{"formula": "monoclinic CsLaTi₂O₆", "sg": "#12", "xc": "HSE06+BSE", "remark": "doubtful", "E_b (lowest direct exciton) [eV]": 1.191, "energy of the lowest optically active exciton [eV]": 4.016, "BSE refractive index at 589 nm": 2.026}
{"formula": "orthorhombic CoPt₃O₆", "sg": "#65", "xc": "HSE06 hybrid DFT", "remark": "not the ground state", "lowest optical phonon frequency at Γ (imaginary shown as negative) [cm-1]": 103.8}
{"formula": "ScIn2AlN4", "sg": "I-4", "xc": "MACE-MPA-0 (machine-learned potential)", "bulk modulus B_0 [GPa]": 126}
{"formula": "tetragonal Ta₂MoPd", "sg": "#123", "xc": "HSE06 hybrid DFT", "elastic constant C13 [GPa]": 162.9, "elastic constant C33 [GPa]": 315.1, "elastic constant C44 [GPa]": 74.73, "Hill-averaged Poisson ratio": 0.348, "longitudinal wave speed c_L in a polycrystal [km/s]": 4.822, "v_t (polycrystal) [km/s]": 2.329}